Computed values

As measured, unstrained AlN (wurtzite, P63mc) has a band gap of 6.2 eV (300 K, direct). GW (G0W0 from PBE) gives AlN (+2.4% strain applied along the [0001] axis) a calculated band gap of 5.63 eV.